Computed values

cubic hafnium boride (HfB$_{12}$) (Fm$\bar{3}$m, cubic), geometry optimized at the r²SCAN level by r2SCAN+SOC -> areal ballistic conductance for transport normal to the (001) plane 0.507 ×10¹⁵ S/m², areal ballistic conductance for transport normal to the (110) plane 0.581 ×10¹⁵ S/m², areal ballistic conductance for transport normal to the (111) plane 0.604 ×10¹⁵ S/m²
hexagonal Zr$_{5}$Al$_{4}$ intermetallic (P6$_{3}$/mcm, hexagonal), geometry optimized at the r²SCAN level by DFT (r2SCAN) -> areal ballistic conductance for transport normal to the (0001) plane 0.501 ×10¹⁵ S/m², areal ballistic conductance for transport normal to the (10$\bar{1}$0) plane 0.278 ×10¹⁵ S/m², areal ballistic conductance for transport normal to the (11$\bar{2}$0) plane 0.276 ×10¹⁵ S/m², areal ballistic conductance for transport normal to the (10$\bar{1}$1) plane 0.461 ×10¹⁵ S/m²
Ca2InN (Cmcm), r2SCAN structure, axes a < c < b by DFT-PBEsol -> areal ballistic conductance for transport normal to the (111) plane 0.327 ×10¹⁵ S/m²
YNiAl4 (Cmcm), r2SCAN structure, axes a < c < b by DFT (r2SCAN) -> areal ballistic conductance for transport normal to the (001) plane 0.487 ×10¹⁵ S/m², areal ballistic conductance for transport normal to the (100) plane 0.541 ×10¹⁵ S/m², areal ballistic conductance for transport normal to the (010) plane 0.305 ×10¹⁵ S/m², areal ballistic conductance for transport normal to the (110) plane 0.528 ×10¹⁵ S/m², areal ballistic conductance for transport normal to the (101) plane 0.531 ×10¹⁵ S/m², areal ballistic conductance for transport normal to the (011) plane 0.457 ×10¹⁵ S/m²